compound  space group  system  theory  remark  result
V2FeIr9  P4/mmm  -  SevenNet-0 (machine-learned potential)  not the ground state  elastic tensor component C44 118.3 GPa; Hill-averaged Poisson ratio 0.364; longitudinal wave velocity of the polycrystalline aggregate 4.791 km/s; S-wave velocity of the polycrystalline material 2.214 km/s; Debye temperature ΘD from the average sound velocity 308.1 K
Hg3ZnSTe3  R3m  -  PET-OMat-S (machine-learned potential)  -  elastic tensor component C44 10.52 GPa; Hill-averaged Poisson ratio 0.333; longitudinal wave velocity of the polycrystalline aggregate 2.854 km/s; S-wave velocity of the polycrystalline material 1.429 km/s; Debye temperature ΘD from the average sound velocity 149.8 K
Be4MgTe5  I-4m2  -  GFN1-xTB (tight binding)  -  elastic tensor component C44 58.35 GPa; Hill-averaged Poisson ratio 0.265; longitudinal wave velocity of the polycrystalline aggregate 5.378 km/s; S-wave velocity of the polycrystalline material 3.043 km/s; Debye temperature ΘD from the average sound velocity 357.7 K
NbCo2Al5  I4/mmm  -  PET-OMat-S (machine-learned potential)  -  elastic tensor component C44 101.4 GPa; Hill-averaged Poisson ratio 0.243; longitudinal wave velocity of the polycrystalline aggregate 6.938 km/s; S-wave velocity of the polycrystalline material 4.043 km/s; Debye temperature ΘD from the average sound velocity 555.3 K
Hf4SnC2As  P-6m2  -  MACE-MPA-0 (machine-learned potential)  -  elastic tensor component C44 112.9 GPa; Hill-averaged Poisson ratio 0.256; longitudinal wave velocity of the polycrystalline aggregate 4.963 km/s; S-wave velocity of the polycrystalline material 2.843 km/s; Debye temperature ΘD from the average sound velocity 368.3 K
SrBiFeSnO6  R3  cell parameters taken from SrBiFeTiO6  r2SCAN  -  elastic tensor component C44 78.71 GPa; maximum local spin moment 4.038 μB; Hill-averaged Poisson ratio 0.317; longitudinal wave velocity of the polycrystalline aggregate 6.008 km/s; S-wave velocity of the polycrystalline material 3.109 km/s; Debye temperature ΘD from the average sound velocity 448.1 K
MnTaNb  P3m1  cell parameters taken from TiTaNb  MACE-MPA-0 (machine-learned potential)  -  elastic tensor component C44 39.90 GPa; Hill-averaged Poisson ratio 0.256; longitudinal wave velocity of the polycrystalline aggregate 2.915 km/s; S-wave velocity of the polycrystalline material 1.670 km/s; Debye temperature ΘD from the average sound velocity 211.5 K
Nb4FeIr3  I4/mmm  -  SevenNet-0 (machine-learned potential)  -  elastic tensor component C44 52.16 GPa; Hill-averaged Poisson ratio 0.442; longitudinal wave velocity of the polycrystalline aggregate 4.306 km/s; S-wave velocity of the polycrystalline material 1.392 km/s; Debye temperature ΘD from the average sound velocity 187.3 K
Fe2AgMg3  P4/mmm  -  MACE-MPA-0 (machine-learned potential)  -  elastic tensor component C44 51.82 GPa; Hill-averaged Poisson ratio 0.289; longitudinal wave velocity of the polycrystalline aggregate 4.935 km/s; S-wave velocity of the polycrystalline material 2.690 km/s; Debye temperature ΘD from the average sound velocity 352.1 K
Fe2PtNiN  P4/mmm  at 10 GPa  SevenNet-0 (machine-learned potential)  -  elastic tensor component C44 58.57 GPa; Hill-averaged Poisson ratio 0.335; longitudinal wave velocity of the polycrystalline aggregate 4.845 km/s; S-wave velocity of the polycrystalline material 2.413 km/s; Debye temperature ΘD from the average sound velocity 365.6 K
SnPb2Se3  P-3m1  -  LDA  -  elastic tensor component C44 54.64 GPa; Hill-averaged Poisson ratio 0.251; longitudinal wave velocity of the polycrystalline aggregate 3.633 km/s; S-wave velocity of the polycrystalline material 2.096 km/s; Debye temperature ΘD from the average sound velocity 232.1 K
NiCo6Ag  P4/mmm  -  PBEsol  -  elastic tensor component C44 136.8 GPa; Hill-averaged Poisson ratio 0.302; longitudinal wave velocity of the polycrystalline aggregate 5.972 km/s; S-wave velocity of the polycrystalline material 3.178 km/s; Debye temperature ΘD from the average sound velocity 472.5 K
InScO3  R3m  -  SevenNet-l3i5+D3(BJ) (machine-learned potential)  -  elastic tensor component C44 52.82 GPa; Hill-averaged Poisson ratio 0.338; longitudinal wave velocity of the polycrystalline aggregate 6.507 km/s; S-wave velocity of the polycrystalline material 3.223 km/s; Debye temperature ΘD from the average sound velocity 457.7 K
Zr4MoC4  I4/m  -  PET-OMat-S (machine-learned potential)  -  elastic tensor component C44 123.2 GPa; Hill-averaged Poisson ratio 0.215; longitudinal wave velocity of the polycrystalline aggregate 7.392 km/s; S-wave velocity of the polycrystalline material 4.451 km/s; Debye temperature ΘD from the average sound velocity 613.2 K
In2Ga2Al3As7  R3m  -  PET-MAD-S 1.6 (machine-learned potential)  -  elastic tensor component C44 31.10 GPa; Hill-averaged Poisson ratio 0.264; empirical Vickers hardness estimate 5.281 GPa; longitudinal wave velocity of the polycrystalline aggregate 4.801 km/s; S-wave velocity of the polycrystalline material 2.719 km/s; Debye temperature ΘD from the average sound velocity 310.2 K
W2TiSi2C5  P3m1  -  PET-OMat-S (machine-learned potential)  -  elastic tensor component C44 25.81 GPa; Hill-averaged Poisson ratio 0.370; longitudinal wave velocity of the polycrystalline aggregate 6.090 km/s; S-wave velocity of the polycrystalline material 2.763 km/s; Debye temperature ΘD from the average sound velocity 404.4 K
MgSc2Ge2  P4/mbm  -  PET-MAD-S 1.6 (machine-learned potential)  -  elastic tensor component C44 69.93 GPa; Hill-averaged Poisson ratio 0.213; longitudinal wave velocity of the polycrystalline aggregate 5.974 km/s; S-wave velocity of the polycrystalline material 3.609 km/s; Debye temperature ΘD from the average sound velocity 443.0 K
CaRh2Sn7  I4/mmm  -  MACE-MPA-0 (machine-learned potential)  -  elastic tensor component C44 19.06 GPa; Hill-averaged Poisson ratio 0.331; longitudinal wave velocity of the polycrystalline aggregate 3.584 km/s; S-wave velocity of the polycrystalline material 1.803 km/s; Debye temperature ΘD from the average sound velocity 208.7 K
Lu2SbO2  I4/mmm  -  MACE-MPA-0 (machine-learned potential)  -  elastic tensor component C44 22.61 GPa; Hill-averaged Poisson ratio 0.319; longitudinal wave velocity of the polycrystalline aggregate 4.014 km/s; S-wave velocity of the polycrystalline material 2.069 km/s; Debye temperature ΘD from the average sound velocity 261.2 K
Hf2Zr5C3N4  R3m  -  PET-OMat-S (machine-learned potential)  -  elastic tensor component C44 159.6 GPa; Hill-averaged Poisson ratio 0.235; longitudinal wave velocity of the polycrystalline aggregate 7.074 km/s; S-wave velocity of the polycrystalline material 4.161 km/s; Debye temperature ΘD from the average sound velocity 593.0 K
AuGaSSe  P3m1  -  rev-vdW-DF2  -  elastic tensor component C44 2.62 GPa
KDyTe2  R-3m  -  MACE-MPA-0 (machine-learned potential)  -  elastic tensor component C44 16.99 GPa; Hill-averaged Poisson ratio 0.255; longitudinal wave velocity of the polycrystalline aggregate 3.146 km/s; S-wave velocity of the polycrystalline material 1.804 km/s; Debye temperature ΘD from the average sound velocity 180.4 K
BeAg2SnSe4  I-42m  -  PET-MAD-S 1.6 (machine-learned potential)  -  elastic tensor component C44 24.35 GPa; Hill-averaged Poisson ratio 0.336; longitudinal wave velocity of the polycrystalline aggregate 3.743 km/s; S-wave velocity of the polycrystalline material 1.860 km/s; Debye temperature ΘD from the average sound velocity 214.0 K
MoFeIrSi  R3m  -  PET-OMat-S (machine-learned potential)  -  elastic tensor component C44 80.37 GPa; frequency of the highest optical mode at Γ in the computed cell 285.9 1/cm; Hill-averaged Poisson ratio 0.326; longitudinal wave velocity of the polycrystalline aggregate 5.347 km/s; S-wave velocity of the polycrystalline material 2.716 km/s; Debye temperature ΘD from the average sound velocity 382.5 K
LiScNiSi  F-43m  -  r2SCAN  -  elastic tensor component C44 94.24 GPa; Hill-averaged Poisson ratio 0.218; longitudinal wave velocity of the polycrystalline aggregate 7.189 km/s; S-wave velocity of the polycrystalline material 4.317 km/s; Debye temperature ΘD from the average sound velocity 603.3 K
Cd2Al2Te4Se  P-3m1  -  PET-OMat-S+D3(BJ) (machine-learned potential)  -  elastic tensor component C44 9.23 GPa; Hill-averaged Poisson ratio 0.341
MgAlInPbO6  R3  -  MACE-MPA-0 (machine-learned potential)  -  elastic tensor component C44 64.07 GPa; Hill-averaged Poisson ratio 0.303; longitudinal wave velocity of the polycrystalline aggregate 6.122 km/s; S-wave velocity of the polycrystalline material 3.257 km/s; Debye temperature ΘD from the average sound velocity 477.2 K
HfZrIr2Co2In2  P-4m2  -  SevenNet-0 (machine-learned potential)  -  elastic tensor component C44 48.44 GPa; Hill-averaged Poisson ratio 0.432; longitudinal wave velocity of the polycrystalline aggregate 4.070 km/s; S-wave velocity of the polycrystalline material 1.412 km/s; Debye temperature ΘD from the average sound velocity 187.3 K
MgHg2Zn2Se5  R3m  -  PET-OMat-S (machine-learned potential)  -  elastic tensor component C44 15.40 GPa; Hill-averaged Poisson ratio 0.334; longitudinal wave velocity of the polycrystalline aggregate 3.464 km/s; S-wave velocity of the polycrystalline material 1.728 km/s; Debye temperature ΘD from the average sound velocity 192.2 K
Nb4Mo2Co7  R3m  -  MACE-MPA-0 (machine-learned potential)  -  elastic tensor component C44 73.10 GPa; Hill-averaged Poisson ratio 0.327; longitudinal wave velocity of the polycrystalline aggregate 5.847 km/s; S-wave velocity of the polycrystalline material 2.966 km/s; Debye temperature ΘD from the average sound velocity 416.1 K
FeRhNi2  P4/mmm  -  PET-OMat-S (machine-learned potential)  -  elastic tensor component C44 127.6 GPa; Hill-averaged Poisson ratio 0.280; longitudinal wave velocity of the polycrystalline aggregate 5.544 km/s; S-wave velocity of the polycrystalline material 3.063 km/s; Debye temperature ΘD from the average sound velocity 442.9 K
BaMgAl3  I-4m2  -  SevenNet-0 (machine-learned potential)  -  elastic tensor component C44 15.44 GPa; Hill-averaged Poisson ratio 0.351; longitudinal wave velocity of the polycrystalline aggregate 4.034 km/s; S-wave velocity of the polycrystalline material 1.931 km/s; Debye temperature ΘD from the average sound velocity 219.5 K